r²SCAN predicts that a neutral Lu vacancy in ZrLu2O5 (space group No. 1) has a change of the net moment by a vacancy of 1 μB.

r²SCAN predicts that the (1 1 1) facet of defect zinc blende Si3P4 (remark: may be polar) has a surface energy of 0.96 J/m2.

r2SCAN, against HSE06's band edges gives interstitial Al in La3BiO6 (space group R-3) a defect's acceptor level, above the valence-band top of 2.37 eV.

r2SCAN+U predicts that Nb4Ti3Ba2O18 (space group No. 14) has a volume of 12.8 Å³/atom.